First-principles data

the learned potential PET-MAD (on structures that it relaxed and DFT didn't) predicts that SrTa₂O₆ (strontium metatantalate) (space group P4/mmm) (ion: Li, by: interstitial) has a ML-potential diffusion barrier for interstitial Li of 0.23 eV and a MLFF-predicted migration energy Em for 3D diffusion of Li_i of 3.37 eV.